## Ga₃RuY in Pm3̄m
HSE06 results
mean density of states in a window of roughly ±0.4 eV centred on EF: 0.330 states/eV per atom

## PdCoGe in P4/nmm
r2SCAN+rVV10 results
mean density of states in a window of roughly ±0.4 eV centred on EF: 0.600 states/eV per atom
degree of spin polarisation around EF: -69.98 %
largest local magnetic moment (spin contribution): 1.039 Bohr magnetons

## Bi₂ZnSc₆ in P6̄2m, neutral Hᵢ center, supercell of 27 atoms
LDA results
mean density of states in a window of roughly ±0.4 eV centred on EF: 1.288 states/eV per atom

## AlBa₂Te₄ in P2₁/m
HSE12s results
remark: doubtful
mean density of states in a window of roughly ±0.4 eV centred on EF: 0.012 states/eV per atom

## Zn₃Pt₄ScSr₂ in P4̄m2
vdW-DF3-opt2 results
mean density of states in a window of roughly ±0.4 eV centred on EF: 0.440 states/eV per atom

## Pt₃Nb₂ in C2/m, Au_Pt center (next to 8 Nb and 4 Pt), on 1 of 21 sublattice sites
HISS results
mean density of states in a window of roughly ±0.4 eV centred on EF: 0.436 states/eV per atom

## GaCo₃Sc₂ in R3̄m, neutral V_Ga center, supercell of 24 atoms
r2SCAN results
mean density of states in a window of roughly ±0.4 eV centred on EF: 0.792 states/eV per atom
degree of spin polarisation around EF: -29.20 %
net spin magnetisation per cell: 12.21 Bohr magnetons
largest local magnetic moment (spin contribution): 1.574 Bohr magnetons

## AuCo₂Sc₅ in Fmmm
HSE06 results
mean density of states in a window of roughly ±0.4 eV centred on EF: 0.662 states/eV per atom

## Hf₅Sc₃P₈ in R3̄m, Cl_P center (next to 4 Hf and 2 Sc), x_Cl = 6.25%
PBEsol results
mean density of states in a window of roughly ±0.4 eV centred on EF: 0.360 states/eV per atom

## Zr₃N in P3̄1c
LDA results
mean density of states in a window of roughly ±0.4 eV centred on EF: 0.865 states/eV per atom

## ReMo₂ZrS₈ in Pmm2, In_Mo center (site 2 of 2), on 1 of 4 sublattice sites
vdW-DF-cx results
mean density of states in a window of roughly ±0.4 eV centred on EF: 0.444 states/eV per atom

## Hf₃S₂SeTe₃ in Cm, neutral V_Hf center (next to 3 S, 2 Se and 1 Te), supercell of 27 atoms
MS0 results
remark: doubtful: the cell, or its vacuum, may be too small for this result
mean density of states in a window of roughly ±0.4 eV centred on EF: 0.046 states/eV per atom